Calculated properties

GGA-PBEsol gives the (110) surface of 3C-SiC (F-43m) (6.2 Å film, hydrogen-capped) an electron affinity of 2.79 eV.
GGA-PBE gives a (11$\bar{2}$0) slab of FePd (R$\bar{3}$m) (t$_{film}$ = 5.4 Å) a net magnetic moment of 1.66 μB per atom.
PET-OMat-S (machine-learned potential) gives a neutral Pt-site vacancy (next to 1 Ge, 2 Pd, 2 Pt and 5 Si) in Pt$_{3}$PdGeSi$_{3}$ (Pm) (32-atom supercell, elemental reference states) a formation energy of 2.16 eV.
TPSS predicts that Ta$_{3}$NbV$_{2}$N$_{6}$ (P3) has a density of states within about 0.4 eV of the Fermi level of 0.186 states/eV per atom.
vdW-DF gives the (10-10) surface of wurtzite CuCl (P63mc) (6.6 Å film) a surface energy of 0.21 J/m².
HSE gives BaSrZrSnO$_{6}$ (I$\bar{4}$) a calculated band gap of 5.79 eV.
r²SCAN gives P replacing Si (site 5 of 5) in Si$_{5}$C$_{3}$Ge$_{2}$ (Cm) (1 out of 15) a lattice constant a of 11.48 Å, a lattice constant b of 3.349 Å, a lattice constant c of 8.341 Å, a mean distance from the doped site to its nearest neighbour of 1.832 Å and a change in volume per atom of -0.279 %.
GGA-PBE predicts that a neutral Zr-site vacancy in ZrTiO$_{4}$ (I$\bar{4}$m2) (biaxially strained by -1% in the (001) plane, supercell of 30 atoms, pure-element chemical potentials) (remark: doubtful: it includes the strain energy of another functional's geometry) has a formation energy of 16.04 eV.
GGA-PBE predicts that a (0001) slab of SnGe (R$\bar{3}$m) (21.2 Å slab, dangling bonds saturated with H) has an ionization potential of 4.33 eV.
revPBE gives a neutral Hf-site vacancy in a sheet of HfS$_{2}$ (36 atoms per supercell) an electron affinity of 4.97 eV.
GGA-PBE predicts that La$_{4}$AlFe$_{3}$O$_{12}$ (Im$\bar{3}$m) has a density of states within about 0.4 eV of the Fermi level of 0.408 states/eV per atom, a spin polarisation near the Fermi level of -46.98 % and a largest spin moment on one atom of 2.706 μB.
HSEsol gives a (100) slab of InGaAs$_{2}$ (Pmn2$_{1}$) (t$_{film}$ = 8.3 Å) a calculated band gap of 1.68 eV. In experiments on Ga0.5In0.5As (alloy), the band gap is 0.8 eV (polycrystal, 100 K, direct, n = 5e16 to 2.5e18 cm-3, photoconductivity).